Simulation summary

When phosphorus solute at the Σ11[1-10](113) symmetrical tilt grain boundary in face-centered cubic rhodium (substituting for Rh 1.3 Å from the boundary plane, one solute atom per 0.84 nm²) is calculated with r2SCAN (remark: this method missed its lab check), the dopant or impurity segregation energy, bulk Rh substitutional site as zero (negative if trapped) is -0.68 eV.